Calculated properties

Within HSE06 ΔSCF on r2SCAN+rVV10 geometries, a surface Zr atom (bonded to 6 O, and to Cl of the adsorbate; 1.6 Å below the adsorbate-free surface's top heavy atom; one of 2 alike) beside intact adsorbed HfCl4 on hydroxylated (-111) face of monoclinic-phase ZrO2 bearing 4.5 bridging OH groups per square nanometer (surface coverage 0.75 nm⁻²) (remark: its lab check passed, but had no case like this; a bond of the surface opens; less sure for a transition metal in a compound) is found to have a ΔBE(Zr 3d5/2) vs. the substrate peak of 0.14 eV.
Within PBEsol ΔSCF on r2SCAN+rVV10 geometries, a Zr atom (in C8H25N4Zr; bonded to 4 N, and to O of the surface) of reacted Zr(NMe2)4 (turned into C8H25N4Zr (with H from the slab, on O)) on α-quartz SiO2(0001) with 9.7 geminal silanols per nm² (coverage 0.70 per nm²) (remark: not checked against measurements; other products may be lower; less sure for a transition metal in a compound) is found to have a core-level Zr 3d5/2 binding-energy shift (relative to Zr bonded to 4 N in gaseous Zr(NMe2)4) of 0.33 eV.